Within PBEsol, Mo substituting for Ni at the Σ3 (112)[1-10] symmetric tilt grain boundary in CsCl-type NiAl (1.24 solute atoms per nm²) (remark: not checked against measurements) is found to have a minimum E_seg with respect to an equivalent bulk NiAl site (negative if bound) of -0.33 eV.